Task: estimate the harmonic transition-state theory on rev-vdW-DF2 result for Mo(NH)F2* decomposition to Mo(NH)F* + F* over Mo/N-terminated β-Mo2N(001) (remark: this method missed its lab check on barriers).
Answer: log10 of the forward rate coefficient in s⁻¹ at 200 °C 8.2, log10 of the forward rate coefficient in s⁻¹ at 300 °C 9.0, log10 of the forward rate coefficient in s⁻¹ at 400 °C 9.6 and lg(k_rev/s⁻¹) at 300 °C, site-normalised, unit coverages 8.1

Task: estimate the r²SCAN result for the fcc Cu(111)/Cu(111) interface with 7.5 × 10¹⁴ H atoms/cm² between the two sides (listed from the bottom up, close-packed rows parallel, the two leads aligned) (remark: an idealized interface).
Answer: net charge per unit area of the H from Bader analysis -2.1 e/nm²